AlB2N2P (I-4m2), +1.2% equibiaxial strain in (001) by GGA-PBE => calculated Eg 1.11 eV
LaAl2As2 (P-3m1) by GGA-PBE => calculated Eg 0.00 eV